Simulation summary

r2SCAN+rVV10 predicts that BaBe₃La₂Si₃ (space group P6̄m2) has a maximum on-site magnetic moment of 0.06 Bohr magnetons, a J_s of 0.02 T, a magnitude of the spin polarisation P at the Fermi energy of 18 % and a lowest energy among non-FM spin configurations, referenced to FM of 6 meV per magnetic atom. Experiment gives CaCu2Si2 (I4/mmm) a bulk modulus of 93 GPa. r²SCAN gives CaCu2Si2 (space group I4/mmm) a bulk elastic modulus of 101 GPa.